{"formula": "hexagonal Ta2GaC(0001)/cubic SrO(100)", "xc": "r2SCAN+rVV10", "remark": "this method failed a lab check: work of separation", "work of separation [J/m²]": 1.09}
{"formula": "rhombohedral Bi4Se3(0001)/cation-ordered rock-salt Li3NbO4(110)", "xc": "r2SCAN+rVV10", "remark": "this method failed a lab check: work of separation", "work of separation [J/m²]": 0.315}
{"formula": "Ga4Ti5O16", "sg": "C2/m", "xc": "r2SCAN meta-GGA", "energy given off on taking up solid Cu [eV per Cu atom]": 0.00, "mass that the first step takes up as Cu [%]": 0.0}
{"formula": "fcc Pt(111)/hexagonal AlN(11-20)", "xc": "r2SCAN+rVV10", "shortest distance across [Å]": 2.13, "interface dipole [eV]": 1.23}
{"formula": "I4/mmm CsAuCl3(112) on Cmcm CaPtO3(110)", "xc": "r2SCAN+rVV10", "work of separation [J/m²]": 0.992, "shortest distance across [Å]": 2.03, "interface dipole [eV]": 0.0103}
{"formula": "cubic LuRh2(100)/cubic LiCl(100)", "xc": "r2SCAN+rVV10", "remark": "this method failed a lab check: work of separation", "work of separation [J/m²]": 0.645}
{"formula": "tetragonal ZnF2(110)/cubic BaS(100)", "xc": "r2SCAN+rVV10 with HSE06 band edges", "valence offset (film less substrate) [eV]": -4.79, "conduction offset (film less substrate) [eV]": -1.70}
{"formula": "Hf5ZnB8", "sg": "Pmmm", "xc": "r2SCAN meta-GGA", "density [g/cm³]": 11.29, "energy above competing phases [meV/atom]": 7, "cohesive energy [eV/atom]": 6.86, "states at Fermi level [per eV per atom]": 0.10}
{"formula": "I4/mmm Hf3Te2(001) on Fm-3m NaBr(100)", "xc": "r2SCAN+rVV10", "remark": "this method failed a lab check: work of separation", "work of separation [J/m²]": 0.223}
{"formula": "hexagonal ZnO(10-10)/SiO2(110) (I-42d)", "xc": "r2SCAN+rVV10", "shortest distance across [Å]": 1.64}
{"formula": "tetragonal TiAl(101)/cubic BAs(110)", "xc": "r2SCAN+rVV10", "remark": "this method failed a lab check: work of separation", "work of separation [J/m²]": 2.68}
{"formula": "bcc Mo(100)/hexagonal GaN(10-10)", "xc": "r2SCAN+rVV10", "remark": "this method failed a lab check: work of separation", "work of separation [J/m²]": 2.98}
{"formula": "Al3Pt on amorphous HfSiO4", "xc": "r2SCAN with HSE06 band edges", "remark": "a learned potential made the glass; doubtful", "hole barrier [eV]": 4.78}
{"formula": "trigonal MgO2H2(0001)/cubic GaSb(111)A", "xc": "r2SCAN+rVV10 with HSE06 band edges", "valence offset (film less substrate) [eV]": -1.98, "conduction offset (film less substrate) [eV]": 3.95}
{"formula": "perovskite CaSnO3(001)/tetragonal Ga2AsP(112) [zincblende (110)], coincidence cell 4", "xc": "r2SCAN+rVV10 with HSE06 band edges", "valence offset (film less substrate) [eV]": -3.41, "conduction offset (film less substrate) [eV]": -0.958}
{"formula": "monoclinic BiVO4(010)/cubic LiCl(100)", "xc": "r2SCAN+rVV10 with HSE06 band edges", "valence offset (film less substrate) [eV]": 0.0290, "conduction offset (film less substrate) [eV]": -4.73}